First-principles data

Q: What does DFT-PBEsol give for a (100) film of MoPt (about 9 Å thick ({0001} on the underlying hexagonal axes), with Ti for the outermost Mo)?
A: The theoretical VBM–CBM gap is 0.00 eV.